Formula  Symmetry  System  Theory  Remark  Result
NiAs-type SnCu  No. 194  -  LDA  -  DOS within ~0.2 eV of E_F 0.333 states/eV per atom; mean Fermi velocity ⟨v_F⟩ 11.59 10⁵ m/s
Ti2HfN3  Immm  -  r²SCAN  -  DOS within ~0.2 eV of E_F 0.406 states/eV per atom; orientationally averaged unscreened plasma frequency 6.984 eV; ρ_0λ averaged over transport directions 7.276 10⁻¹⁶ Ω m²
CsIrSe₂ (cesium iridium selenide)  No. 164  -  r2SCAN+D3(BJ)-ATM  -  formation energy from the elements -0.74 eV/atom
Mg₄LaAg intermetallic  No. 123  using the Mg₄ScAg cell parameters  LDA  -  DOS within ~0.2 eV of E_F 0.570 states/eV per atom
TaFePtPd  I-4m2  -  PET-OMat-S (machine-learned potential)  -  lowest zone-centre optic mode frequency (negative when imaginary) 120.0 cm^-1
AlBAs₂  No. 160  -3% [11̄00] uniaxial strain  HSE06  -  calculated direct band gap 1.310 eV; E(ε) − E(0) 8.732 meV per atom; stress along the uniaxial loading direction (positive for tension) -5.154 GPa
K₂NaInI₄ (potassium sodium indium iodide)  No. 10  +1.5% [010] uniaxial strain  mBEEF  -  E(ε) − E(0) 0.514 meV per atom; stress along the uniaxial loading direction (positive for tension) 0.263 GPa
MnGaGe (manganese gallium germanide)  No. 129  -2.4% [100] uniaxial strain  HSE06  doubtful  E(ε) − E(0) 3.425 meV per atom; stress along the uniaxial loading direction (positive for tension) -2.616 GPa